crystal; system; theory; remark; lower limit of log10 r_uptake(Cu(111)) − log10 r_uptake(SiO2) at 150 °C; lower limit of log10 r_uptake(Cu(111)) − log10 r_uptake(SiO2) at 250 °C; lower limit of log10 r_uptake(Cu(111)) − log10 r_uptake(SiO2) at 350 °C; upper limit of the log10 uptake-rate ratio Cu(111)/SiO2 at 150 °C; upper limit of the log10 uptake-rate ratio Cu(111)/SiO2 at 250 °C
clean Cu(111) surface versus an a-SiO2 surface with 4.1 OH groups per nm²; initial uptake of bis(cyclopentadienyl)dimethylhafnium with no inhibitor, gas-phase precursor at a pressure of 10 Pa; transition-state theory on rev-vdW-DF2//r2SCAN+rVV10 (no better than guessing on published processes); "this method missed its lab check on sticking probabilities; first steps on ideal surfaces, not a film's selectivity; one patch of a glass that a learned potential made; the limits are for a further step that takes 1 s or no time; the slab has a lower form; this approach missed its lab check on selectivity; uptake on Cu(111) may be too high"; -10.5; -9.3; -8.2; -6.8; -6.6